crystal; symmetry; case; observed; method; remark; result
AlCa2Sr; P4/mmm, No. 123; -; -; PET-OMat-S (machine-learned potential); -; mean atomic volume 36.4 Å³/atom
PtLaSb; F-43m, No. 216; -; -; mBJ; doubtful: the gap is so narrow that the bands may be inverted; CBM effective mass 0.03 m_e
NiCoPt2Ca2P4; C222, No. 21; -; -; DFT (PBEsol); -; mean atomic volume 15.1 Å³/atom
Mg2CdHgSe4; Pm; +1.5% biaxial strain in the (100) plane, other dimensions held; -; DFT (r2SCAN); -; "nearest-neighbor distance averaged over all atoms 2.614 Å; shortest Hg–X distance (X in the first shell) 2.656 Å; maximum first-shell bond length around mercury 3.223 Å"
La4Sb2S3; P-3m1; -; -; r2SCAN+D3(BJ); -; formation energy from the elements -1.95 eV/atom
Ga5P4Sb; Imm2; +0.5% biaxial strain in the (100) plane; -; GFN1-xTB (tight binding); -; softest optical mode frequency at q = 0 (negative if unstable) 41.57 cm⁻¹
Hg3Mg2Se3Te2; R3m, No. 160; biaxially strained by +3% in the (0001) plane, cell otherwise fixed; -; DFT (r2SCAN); -; softest optical mode frequency at q = 0 (negative if unstable) 17.77 cm⁻¹
Cu3LaGe; Cm, No. 8; -; -; BEEF-vdW; -; formation energy from the elements -0.33 eV/atom
Rb2NaIrF6; Fm-3m; -; -; ωB97X; -; theoretical smallest valence-to-conduction band gap at the same k-point 10.17 eV
Al3In2CuY3; P-62m, No. 189; -; -; PET-OMAD-S (machine-learned potential); -; bulk modulus K 73 GPa
Pb2KCsO3; C2, No. 5; -; -; vdW-DF3-opt2; -; "hole effective mass (harmonic mean over directions) 0.366 m_e; excess enthalpy over a mechanical mixture of I213 K2Pb2O3 and I213 Cs2Pb2O3 16.64 meV atom⁻¹"
Li2SiSSe2; Imm2, No. 44; with the lattice vectors of Li2GeSSe2; -; rev-vdW-DF2; -; theoretical E_gap 0.46 eV
HgAg2GeSe4; I-42m, No. 121; -; -; DFT (PBEsol); -; "GH 14.59 GPa; polycrystalline Young's modulus (Hill) 40.29 GPa; elastic stiffness constant C11 67.34 GPa; elastic stiffness constant C12 50.10 GPa; elastic stiffness constant C13 51.00 GPa; elastic stiffness constant C33 67.80 GPa"
SnAuPd4; C2/m, No. 12; uniaxially strained by -0.75% along [001]; -; DFT (r2SCAN); -; "lattice parameter a 8.852 Å; length of lattice vector b 3.964 Å; c lattice constant 5.769 Å; calculated density 12.78 g/cm³; nearest-neighbor distance averaged over all atoms 2.794 Å; shortest Au–X distance (X in the first shell) 2.814 Å"
Ga5AlAs4Bi2; P3m1, No. 156; -; -; PET-OMAD-S (machine-learned potential); -; bulk modulus K 54 GPa
InAl3P2SbAs; Amm2; -; -; hybrid DFT (HSE06); -; "calculated density 3.871 g/cm³; nearest-neighbor distance averaged over all atoms 2.468 Å; lattice parameter a 4.081 Å; length of lattice vector b 8.240 Å; c lattice constant 11.59 Å; mean interatomic distance between arsenic and its 4 nearest neighbouring atoms 2.519 Å"
Ga2Sb; P63/mmc, No. 194; uniaxially strained by +2.4% along [0001]; -; SCAN; doubtful; E_strained − E_unstrained 2.007 meV atom⁻¹
silver gallium diselenide; Pmn21, No. 31; -; AgGaSe2 (I-42d): formation enthalpy = -239.4 kJ/mol (298 K, EMF); GAM; -; formation energy from the elements -0.35 eV/atom
Sr3BaSbBr5; Imm2, No. 44; (010) plane strained biaxially by -2.4%; -; DFT (PBEsol); -; softest optical mode frequency at q = 0 (negative if unstable) 35.04 cm⁻¹
Cd2Li2PAs; R3m, No. 160; with the lattice vectors of Li2Cd2PSb; -; hybrid DFT (HSE06); -; theoretical E_gap 0.62 eV
Bi2Na2O2SSe; P4mm, No. 99; -; -; rev-vdW-DF2; -; CBM effective mass 0.24 m_e
TaHf2CN; R3m, No. 160; -; -; DFT (r2SCAN); -; formation energy from the elements -1.15 eV/atom
La3AuIn2; P4/mmm; -; -; DFT (r2SCAN); -; "near-Fermi-level density of states (DOS, window half-width ≈ 0.2 eV) 0.834 states/eV per atom; ħω_p (directional average) 3.825 eV; Drude ħω_p (ab-plane component) 3.691 eV; c-axis Drude plasma frequency 4.080 eV; mean ρ0 × λ over crystal directions 16.91 10⁻¹⁶ Ω m²; basal-plane ρλ 18.92 10⁻¹⁶ Ω m²"
Hg2MgTe3; Imm2, No. 44; pressure: 4 GPa; -; PBEsol+D3(BJ); doubtful: it relaxed to a cell whose proportions differ from the given one's by over 8%; theoretical smallest valence-to-conduction band gap at the same k-point 0.767 eV